{"formula": "Cu2O with 10^18 sodium dopant atoms per cubic centimetre, synthesized at 1100 °C with the anion share set to 1", "xc": "VASP (PBEsol)", "acceptor level E_A [eV]": 0.145}
{"formula": "gallium-doped GeO2 with a dopant concentration of 10^18 cm⁻³, annealed at 700 °C after growth at 800 °C, an anion share of 0.9 and a hydrogen partial pressure of 10^−2 bar", "xc": "VASP (PBEsol with hybrid band edges)", "remark": "hydrogen from H2 or its compound with the anion, whichever gives it the lower chemical potential", "acceptor level E_A [eV]": 0.178}